DFT results

SrAg2GeS4 [I222] by r2SCAN with spin–orbit coupling (remark: The undoped crystal's own electrons and holes change the coefficient by 10 μV/K or more up to 10¹⁸ per cm³ at 900 K, and the second set's often at heavier doping and lower temperature too. Those values hang on the gap, and on giving electrons and holes the same relaxation time. r2SCAN usually makes a gap too narrow. HSE06 gives these bands a gap of 1.41 eV) → ratio of electrical conductivity to relaxation time at 600 K without doping 0.00076 ×10¹⁸ per Ω m s, ratio of electrical conductivity to relaxation time at 900 K without doping 0.022 ×10¹⁸ per Ω m s